RPBE//r2SCAN+rVV10 gives the reaction ZrH4* → Zr vacancy + ZrH4(g) at a top Zr atom (originally bonded to 6 F) on β-ZrF4 (100) surface (1.54 nm² cell) (remark: not checked against measurements) an energy to desorb the etch product of 1.66 eV.

ωB97M-V//r2SCAN+rVV10 gives the reaction Co(NH3)* + 2 Cl* → Co vacancy + CoCl2(NH3)(g) at a top Co atom (originally bonded to 5 Cl) on CoCl2(10-14) (1.49 nm² cell) (remark: not checked against measurements) an energy to desorb the etch product of 3.07 eV.

r2SCAN+rVV10 predicts that the reaction Hf(HCOO)2* + 2 F* → Hf vacancy + HfF2(HCOO)2(g) at a top Hf atom (originally bonded to 5 F and 1 O) on a-HfO2 with 6.7 F/nm² (1.19 nm² cell) (remark: not checked against measurements; one patch of a glass that a learned potential made; the surface is metastable, as it has a lower form) has an energy to desorb the etch product of 5.42 eV.

r2SCAN+rVV10 predicts that the reaction Zn(OCH3)2* → Zn vacancy + Zn(OCH3)2(g) at a top Zn atom (originally bonded to 4 F and 1 O) on fluorinated wurtzite ZnO(10-10), with 11.9 F per nm² (1.34 nm² cell) (remark: not checked against measurements; the surface is metastable, as it has a lower form) has an energy to desorb the etch product of 3.51 eV.

r2SCAN+rVV10 predicts that the reaction Zr* + 4 F* → Zr vacancy + ZrF4(g) at a top Zr atom (originally bonded to 6 F) on β-ZrF4 (-111) surface (1.80 nm² cell) (remark: not checked against measurements) has an energy to desorb the etch product of 2.75 eV.

rev-vdW-DF2//r2SCAN+rVV10 gives the reaction Cu(CNCH3)* + Cl* → Cu vacancy + CuCl(CNCH3)(g) at a top Cu atom (originally bonded to 3 Cl) on CuCl(110) (1.60 nm² cell) (remark: not checked against measurements; the whole slab distorted, so it may not be the real surface) an energy to desorb the etch product of 1.51 eV.

rev-vdW-DF2//r2SCAN+rVV10 gives the reaction Al(PMe3)* + 3 F* → Al vacancy + AlF3(PMe3)(g) at a top Al atom (originally bonded to 3 F and 3 O) on fluorinated α-phase Al2O3(0001) with 10.2 F per square nanometre (in a rebuilt form of the surface, 1.37 nm² cell) (remark: not checked against measurements; a state may be metastable; the starting site has a lower form; the surface has many rebuilt forms, and lower ones may exist) an energy to desorb the etch product of 4.48 eV.

RPBE//r2SCAN+rVV10 gives the reaction Sc(acac)2* + F* → Sc vacancy + ScF(acac)2(g) at a top Sc atom (originally bonded to 5 F) on fivefold site of ScF3(100) (1.62 nm² cell) (remark: not checked against measurements; a state may be metastable; crowded by its periodic images; the vacancy's form may be peculiar to r2SCAN+rVV10) an energy to desorb the etch product of 2.39 eV.

RPBE//r2SCAN+rVV10 predicts that the reaction Al(Me2amd)* + 2 F* → Al vacancy + AlF2(Me2amd)(g) (Me2amd = N,N'-dimethylacetamidinate) at a top Al atom (originally bonded to 5 F) on 5-fold site of α-AlF3(01-12) (1.92 nm² cell) (remark: not checked against measurements) has an energy to desorb the etch product of 2.82 eV.

ωB97M-V//r2SCAN+rVV10 gives the reaction Ga(tfac)* + 2 F* → Ga vacancy + GaF2(tfac)(g) (tfac = trifluoroacetylacetonate) at a top Ga atom (originally bonded to 3 F and 2 O) on β-Ga2O3(010) slab with a fluorinated surface holding 11.6 F per nm² (1.37 nm² cell) (remark: not checked against measurements; a state may be metastable; the surface is metastable, as it has a lower form) an energy to desorb the etch product of 4.88 eV.

rev-vdW-DF2//r2SCAN+rVV10 gives the reaction Zn(CH3CN)2* + 2 Cl* → Zn vacancy + ZnCl2(CH3CN)2(g) at a top Zn atom (originally bonded to 4 Cl) on (100) surface of δ-ZnCl2 (1.82 nm² cell) (remark: not checked against measurements; a state may be metastable) an energy to desorb the etch product of 2.01 eV.

r2SCAN+rVV10 gives the reaction InBr2* + F* → In vacancy + InFBr2(g) at a top In atom (originally bonded to 3 O and 3 F) on fluorinated bixbyite In2O3(111) with 3.4 F/nm² (1.78 nm² cell) (remark: not checked against measurements; a state may be metastable) an energy to desorb the etch product of 5.94 eV.

ωB97M-V//r2SCAN+rVV10 gives the reaction Hf(CH3COO)* + 3 F* → Hf vacancy + HfF3(CH3COO)(g) at a top Hf atom (originally bonded to 6 F) on (100) surface of HfF4 (1.52 nm² cell) (remark: not checked against measurements) an energy to desorb the etch product of 4.58 eV.

r2SCAN+rVV10 gives the reaction Mg(NMe2)* + Cl* → Mg vacancy + MgCl(NMe2)(g) at a top Mg atom (originally bonded to 5 Cl) on (10-14) surface of MgCl2 (1.56 nm² cell) (remark: not checked against measurements) an energy to desorb the etch product of 3.88 eV.

rev-vdW-DF2//r2SCAN+rVV10 gives the reaction Y(hfac)2* + F* → Y vacancy + YF(hfac)2(g) at a top Y atom (originally bonded to 3 O and 3 F) on fluorinated bixbyite Y2O3(111) with 3.1 F/nm² (1.94 nm² cell) (remark: not checked against measurements; a state may be metastable) an energy to desorb the etch product of 6.40 eV.

rev-vdW-DF2//r2SCAN+rVV10 gives the reaction Al(Me2amd)2* + F* → Al vacancy + AlF(Me2amd)2(g) (Me2amd = N,N'-dimethylacetamidinate) at a top Al atom (originally bonded to 4 F and 2 O) on amorphous AlOF (in a rebuilt form of the surface, 1.39 nm² cell) (remark: not checked against measurements; a state may be metastable; one site of one small amorphous model) an energy to desorb the etch product of 3.72 eV.

r2SCAN+rVV10 gives the reaction Pd* + 2 Cl* → Pd vacancy + PdCl2(g) at a top Pd atom (originally bonded to 4 Cl) on (110) facet of α-PdCl2 (1.55 nm² cell) (remark: not checked against measurements; another spin state is close in energy) an energy to desorb the etch product of 5.25 eV.

rev-vdW-DF2//r2SCAN+rVV10 gives the reaction La(CO)* + 3 Cl* → La vacancy + LaCl3(CO)(g) at a top La atom (originally bonded to 8 Cl) on LaCl3(10-10) (1.96 nm² cell) (remark: not checked against measurements) an energy to desorb the etch product of 4.48 eV.

rev-vdW-DF2//r2SCAN+rVV10 gives the reaction Co(CH3COO)2* → Co(CH3COO)2(g) at the added Co atom (originally bonded to 3 Co) on Co(0001) carrying one adatom (1.31 nm² cell) (remark: not checked against measurements; another spin state is close in energy) an energy to desorb the etch product of 3.29 eV.

HSE06-D3(BJ)//r2SCAN+rVV10 predicts that the reaction Mg(PMe3)* + 2 F* → Mg vacancy + MgF2(PMe3)(g) at a top Mg atom (originally bonded to 5 F) on (110) surface of MgF2 (1.58 nm² cell) (remark: not checked against measurements) has an energy to desorb the etch product of 6.34 eV.

HSE06-D3(BJ)//r2SCAN+rVV10 gives the reaction ZrBr3* + F* → Zr vacancy + ZrFBr3(g) at a top Zr atom (originally bonded to already come out onto the surface, 6.4 Å from its site, and has 6 F) on fluorinated monoclinic ZrO2(-111), with 18.0 F per nm² (in a rebuilt form of the surface, 1.33 nm² cell) (remark: not checked against measurements; a state may be metastable; the surface has many rebuilt forms, and lower ones may exist; the surface is metastable, as it has a lower form) an energy to desorb the etch product of 2.47 eV.

HSE06-D3(BJ)//r2SCAN+rVV10 predicts that the reaction Ni(tfac)2* → Ni vacancy + Ni(tfac)2(g) (tfac = trifluoroacetylacetonate) at a top Ni atom (originally bonded to 5 Cl) on NiCl2(10-14) (1.44 nm² cell) (remark: not checked against measurements; another spin state is close in energy) has an energy to desorb the etch product of 2.25 eV.

r2SCAN+rVV10 predicts that the reaction LaH* + 2 F* → La vacancy + LaHF2(g) at a top La atom (originally bonded to 9 F) on LaF3(0001) (1.33 nm² cell) (remark: not checked against measurements) has an energy to desorb the etch product of 6.51 eV.

r2SCAN+rVV10 predicts that the reaction Cu* + I* → Cu vacancy + CuI(g) at a top Cu atom (originally bonded to 3 I) on (110) surface of CuI (1.52 nm² cell) (remark: not checked against measurements; includes a rearrangement of the surface; the vacancy's form may be peculiar to r2SCAN+rVV10) has an energy to desorb the etch product of 3.74 eV.

ωB97M-V//r2SCAN+rVV10 gives the reaction Ga(PMe3)* + 3 F* → Ga vacancy + GaF3(PMe3)(g) at a top Ga atom (originally bonded to 5 F) on fivefold site of GaF3(01-12) (2.01 nm² cell) (remark: not checked against measurements) an energy to desorb the etch product of 5.38 eV.

ωB97M-V//r2SCAN+rVV10 predicts that the reaction Ni(OCH3)2* + 2 H* (on O) → Ni vacancy holding 2 H + Ni(OCH3)2(g) at a top Ni atom (originally bonded to 5 O) on (100)-oriented NiO with a clean surface (1.38 nm² cell) (remark: not checked against measurements; another spin state is close in energy) has an energy to desorb the etch product of 3.08 eV.

rev-vdW-DF2//r2SCAN+rVV10 gives the reaction In(Me2amd)* + 2 F* → In vacancy + InF2(Me2amd)(g) (Me2amd = N,N'-dimethylacetamidinate) at a top In atom (originally bonded to 6 F) on InF3(01-12) (1.17 nm² cell) (remark: not checked against measurements) an energy to desorb the etch product of 4.33 eV.

rev-vdW-DF2//r2SCAN+rVV10 gives the reaction Mo(CO)6* → Mo(CO)6(g) at the added Mo atom (originally bonded to 4 Mo) on Mo(110) carrying one adatom (1.75 nm² cell) (remark: not checked against measurements; a state may be metastable) an energy to desorb the etch product of 4.87 eV.

rev-vdW-DF2//r2SCAN+rVV10 predicts that the reaction Pb(CH3)* + F* → Pb vacancy + PbF(CH3)(g) at a top Pb atom (originally bonded to 7 F) on β-PbF2 (111) surface (1.35 nm² cell) (remark: not checked against measurements; the vacancy's form may be peculiar to r2SCAN+rVV10) has an energy to desorb the etch product of 1.81 eV.

rev-vdW-DF2//r2SCAN+rVV10 gives the reaction Ca(acac)2* → Ca vacancy + Ca(acac)2(g) at a top Ca atom (originally bonded to 7 F) on (111) surface of CaF2 (1.52 nm² cell) (remark: not checked against measurements; crowded by its periodic images) an energy to desorb the etch product of 3.86 eV.